Calculations on ordered Ta0.5Nb0.5Co2 (space group F-43m) with PBEsol yield a mean density of states in a window of roughly ±0.4 eV centred on E_F of 1.465 states/eV per atom and a largest local spin magnetic moment μ_spin of 0.222 Bohr magnetons.